Simulation summary

formula, case, theory, remark, favoured charge state with the Fermi level at the valence band edge of orthorhombic HfO2 [e], stable charge state with the Fermi level at the CBM of orthorhombic HfO2 [e]
an O vacancy with 2 N in place of 2 O beside it near the interface of orthorhombic HfO2(100) on amorphous SiO2, 0.7 Å into the orthorhombic HfO2 from interface 1, TASK, one site in one model; shallow levels aren't counted; involves a charge at which two N have bonded as N2 or its anion; the defect moves or rebonds away from this site; includes a wider rearrangement of the stack; its depth differs with its charge, 6, -2